Calculated properties

[PET-MAD (a learned potential)] a Σ17(530) grain boundary in Cu, second form, with S for its roomy atom: grain boundary segregation energy per defect = -0.513 eV, GB energy = 1.06 J m⁻², grain boundary expansion = 0.828 Å
[r2SCAN (VASP)] O_ads on W(110) (O2 dose 30 L, dosing temperature 200 K): differential adsorption energy of atomic oxygen at the coverage reached = -3.91 eV, mean E_ad of atomic oxygen = -4.11 eV
[r2SCAN (our DFT code)] O* on the Ru(0001)-supported Rh monolayer with +3% applied strain: adsorption energy of atomic oxygen at 1/4 monolayer coverage = -2.18 eV, O adsorption energy (θ = 1/4 → 1/2 ML) = -1.76 eV, work function at 1/4 ML relative to the clean surface = 0.31 eV, ν(O–surface) at 1/4 ML coverage = 452 1/cm
[r2SCAN (VASP, relaxed)] wide sample 8 of the Si/amorphous Ti0.50Si0.50 junction with Si replaced by S at site 2 of the film (coordination shell of 5 Ti and 1 Si): dopant segregation energy referenced to the bulk = -3.21 eV, change in electron Schottky barrier height = 0.0115 eV, V_doped − V_undoped = 1.95 Å³
[the mean of r2SCAN and BEEF-vdW] O* on the Pd(111)-supported Re monolayer with -4.9% applied strain: adsorption energy of atomic oxygen at 1/4 monolayer coverage = -3.19 eV, O adsorption energy (θ = 1/4 → 1/2 ML) = -3.00 eV, differential O chemisorption energy (1/2 → 1 ML) = -2.68 eV, work function at 1/4 ML relative to the clean surface = 0.03 eV, ν(O–surface) at 1/4 ML coverage = 569 1/cm, surface–subsurface layer swap energy with adsorbed O = 0.70 eV atom⁻¹
[a tunnelling model on HSE06 (VASP, unrelaxed)] S substituting for Ge in plane 3 at the interface of amorphous Ti0.62(Si,Ge)0.38 on Si0.5Ge0.5 (site 3, with 1 Ti, 1 Ge and 2 Si neighbors, sample 3): log₁₀[ρ_c/(Ω cm²)] = -9.38
[PET-MAD (a learned potential, unrelaxed)] Ga substituting for Ge in plane 1 at the interface of amorphous Ti0.33(Si,Ge)0.67 on Si0.5Ge0.5 (site 4, with 2 Ti, 1 Ge and 2 Si neighbors, sample 4): dopant segregation energy referenced to the bulk = 0.118 eV
[LDA (CP2K, unrelaxed, minimal basis)] pristine Σ9(114) Cu GB: specific resistance AR = 0.1215 fΩ m²
[PET-MAD (a learned potential)] C hopping along Si⁰-Si³⁺-O at a Si(111)/SiO2 interface, model A (entry 80: Si-Si 2.39 Å, Si-O-Si 152°) at -6.0% strain: reaction energy of the hop = 2.41 eV, energy barrier for the hop = 3.11 eV
[PET-MAD (a learned potential, grain ang: 16, relaxed ang: 11)] a (11-23) grain boundary in Ru with F in hole 1: grain boundary segregation energy per defect = -1.89 eV, GB energy = 0.518 J m⁻², grain boundary expansion = 0.508 Å
[PET-MAD (a learned potential)] a Σ5(310) grain boundary in Cu with C in hole 1 and S for its roomy atom: grain boundary segregation energy per defect = -0.382 eV, GB energy = 0.34 J m⁻², grain boundary expansion = 1.44 Å
[HSE06 (VASP, on relaxed structures, arrangements: 3, test path: True)] B jump along Si(0)–Si(II)–O at a rough interface between Si(001) and SiO2 (case 60, Si–Si distance 2.47 Å, Si–O–Si angle 171°): reaction energy of the hop = -1.24 eV, energy barrier for the hop = 0.981 eV